Sn4Cs4BrCl11 (#6) by r²SCAN → ε_∞ (isotropic average) 3.436, n_avg (long-wavelength limit, mean over directions) 1.853
WBaF6 (#225), +2% uniaxial strain parallel to [001] by SevenNet-l3i5 (machine-learned potential) → strain energy 2.972 meV per atom, σ (uniaxial, tension positive) 1.777 GPa